Calculations on the (11-20) face of NiPdSi4 (No. 166) (3.9 Å thick film) with GGA-PBEsol yield a mean density of states in a window of roughly ±0.2 eV centred on E_F of 0.373 states/eV per atom.
Calculations on a film with its surfaces parallel to the (110) planes of RhFe (roughly 8 angstroms thick) with r²SCAN yield a mean density of states in a window of roughly ±0.2 eV centred on E_F of 0.539 states/eV per atom, a spin polarization near the Fermi level of -64.74 % and a largest on-site spin moment of 3.393 Bohr magnetons.
Calculations on a film with its surfaces parallel to the (10-10) planes of NbN (approximately 8 Å thick, with Hf on the outermost Nb sites) with GGA-PBE yield a mean density of states in a window of roughly ±0.2 eV centred on E_F of 0.404 states/eV per atom.
Calculations on the (110) surface of Ta3MoCo2 (Fmm2) (4.2 Å film) with GGA-PBEsol yield a mean density of states in a window of roughly ±0.2 eV centred on E_F of 1.177 states/eV per atom.
With r²SCAN, we obtain for hcp Re (No. 194) a mean density of states in a window of roughly ±0.2 eV centred on E_F of 0.737 states/eV per atom.
Calculations on the (001) face of B1 NbC (11.2 Å thick film) with GGA-PBEsol yield a mean density of states in a window of roughly ±0.2 eV centred on E_F of 0.369 states/eV per atom.
Calculations on the (11-20) surface of RuMo (R-3m) (5.5 Å film) with GGA-PBEsol yield a mean density of states in a window of roughly ±0.2 eV centred on E_F of 1.318 states/eV per atom.
Calculations on the (010) surface of PdNiGe2 (Pmc21) (6.0 Å film) with GGA-PBEsol yield a mean density of states in a window of roughly ±0.2 eV centred on E_F of 0.584 states/eV per atom.
With GGA-PBEsol, we obtain for C49 HfSi2 a mean density of states in a window of roughly ±0.2 eV centred on E_F of 0.242 states/eV per atom.
With LDA (VWN), we obtain for YCl (No. 166) a mean density of states in a window of roughly ±0.2 eV centred on E_F of 1.760 states/eV per atom and an average Fermi velocity of 0.894 10⁵ m/s.
With LDA (VWN), we obtain for the (111) face of Ir3Mo (No. 221) (11.1 Å thick film) a mean density of states in a window of roughly ±0.2 eV centred on E_F of 0.689 states/eV per atom.
With GGA-PBE, we obtain for the (100) surface of FeCoB2 (Pmn21) (9.0 Å film) a mean density of states in a window of roughly ±0.2 eV centred on E_F of 0.585 states/eV per atom, a spin polarization near the Fermi level of -54.98 % and a largest on-site spin moment of 2.022 Bohr magnetons.